DFT results

hydroxylated hexagonal-phase La₂O₃ (0001) (OH coverage = 10.0 nm⁻²), reaction O-Ta(NMe2)4* + H2O → O-Ta(NMe2)3(OH)* + HNMe2 (co-reactant's ligand exchange; following O-H* + Ta(NMe2)5 → O-Ta(NMe2)4* + HNMe2; the grafted Ta is bonded to one O of the surface), 1.20 nm² cell
functional: r2SCAN+rVV10
length of the new Ta-O bond in the product: 2.01 Å